Compound & Symmetry & Theory & Result \\
\hline
Ca3Ni3PdO8 & R-3m & r2SCAN+U shifted to the HSE06 gap & refractive index at 589 nm (E ⊥ c) 2.23; index of refraction along c at a wavelength of 589 nm 2.13 \\
ScNi$_{6}$Sn$_{6}$ & P6/mmm, No. 191 & DFT-r2SCAN & scandium electric field gradient (V$_{zz}$) -2.29 ×10²¹ V/m²; η$_{Q}$(Sc) 0.00; size of the Sc NMR quadrupolar coupling C$_{Q}$ 12.2 MHz; Sc NQR frequency ν$_{NQR}$ (highest line) 2.61 MHz; nickel electric field gradient (V$_{zz}$) -1.89 ×10²¹ V/m²; η$_{Q}$(Ni) 0.85 \\